an extra Al atom in amorphous In2O3, charge +3, mean over cells' lowest sites | DFT-r2SCAN (remark: this method missed its lab check; a learned potential made the glass) | distance from Al to its nearest atom 1.79 Å
one Al interstitial in phosphorus-doped silica glass with one P per eight Si, charge state q = +2, lowest-energy site per supercell, averaged over supercells | DFT-r2SCAN (remark: this method missed its lab check; the glass is a bond-switching model; charge or spin leaves the guest in some cells) | distance from Al to its nearest atom 1.73 Å
SiC (carborundum) (P63mc), substitutional Al on the Si site at the C core of the basal 30° Shockley partial dislocation, 4H polytype, Burgers vector 1/3⟨1-100⟩, line along ⟨11-20⟩, glide plane (0001), core structure: glide set, with its core atoms paired along the line, one defect per 12.3 Å of line | DFT-r2SCAN | distance from Al to its nearest atom (at the core, charge -1) 1.95 Å | Löwdin charge of Al (at the core, charge -1) 0.82 e | distance of its best site from the core's centre (charge -1) 2.8 Å | excess Voronoi volume of its best site in the clean core (charge -1) 6.1 %
interstitial Al in amorphous Al2SiO5, charge state q = +1, lowest-energy site per supercell, averaged over supercells | DFT-r2SCAN (remark: this method missed its lab check; a learned potential made the glass) | distance from Al to its nearest atom 1.75 Å
an extra Al atom in amorphous silicon oxycarbide with 9% C and no H, charge 0, mean over cells' lowest sites | DFT-r2SCAN (remark: this method missed its lab check; the glass is a bond-switching model) | distance from Al to its nearest atom 1.71 Å
Mo (molybdenum) (Im-3m), substitutional Al on the Mo site at an edge dislocation with a ⟨100⟩ Burgers vector, slip vector ⟨100⟩ on (011), line sense along ⟨011⟩, one defect per 8.9 Å of dislocation length | DFT-PBEsol | distance from Al to its nearest atom (at the core) 2.54 Å | Löwdin charge of Al (at the core) -0.63 e | distance of its best site from the core's centre 1.6 Å | excess Voronoi volume of its best site in the clean core -6.2 %
interstitial Al in amorphous Si4O5N2, charge state q = 0, lowest-energy site per supercell, averaged over supercells | DFT-r2SCAN (remark: this method missed its lab check; a learned potential made the glass; charge or spin leaves the guest in some cells) | distance from Al to its nearest atom 1.75 Å
one Al interstitial in porous carbon-doped oxide (SiCOH) with a methyl-to-Si ratio of 2/3, charge state q = +1, lowest-energy site per supercell, averaged over supercells | DFT-r2SCAN (remark: this method missed its lab check; the glass is a bond-switching model) | distance from Al to its nearest atom 1.57 Å
Cu (copper) (Fm-3m), Al_Cu at the 60° 1/2⟨110⟩ dislocation, 1/2⟨110⟩(111) slip system, dislocation line along ⟨110⟩, one defect every 7.6 Å along the dislocation | DFT-PBEsol | distance from Al to its nearest atom (at the core) 2.46 Å | Löwdin charge of Al (at the core) -1.26 e | distance of its best site from the core's centre 3.5 Å | excess Voronoi volume of its best site in the clean core 5.9 %
Si (elemental silicon) (Fd-3m), substitutional Al on the Si site at the interstitial-type Frank partial dislocation, Burgers vector 1/3⟨111⟩, line along ⟨110⟩, fault plane (111), core structure: 5/7 ring, with every atom fourfold, one defect per 15.4 Å of line | DFT-r2SCAN | distance from Al to its nearest atom (in the bulk, charge -1) 2.41 Å | Löwdin charge of Al (in the bulk, charge -1) 0.04 e
interstitial Al in amorphous Na2Si2O5, charge state q = 0, lowest-energy site per supercell, averaged over supercells | DFT-r2SCAN (remark: this method missed its lab check; a learned potential made the glass; charge or spin leaves the guest in some cells) | distance from Al to its nearest atom 1.75 Å
interstitial Al in a bond-switching model of normal-density amorphous SiO2, charge state q = +3, lowest-energy site per supercell, averaged over supercells | DFT-r2SCAN (remark: this method missed its lab check; the glass is a bond-switching model) | distance from Al to its nearest atom 1.82 Å